Calculated properties

Task: estimate the r²SCAN result for rhombohedral Ti$_{11}$B$_{24}$As (#166).
Answer: crystal density 4.58 g/cm³, formation energy ΔE$_{cp}$ relative to the most competing phases 143 meV atom⁻¹, cohesive energy per atom 6.53 eV atom⁻¹ and density of states at the Fermi energy 0.10 per eV per atom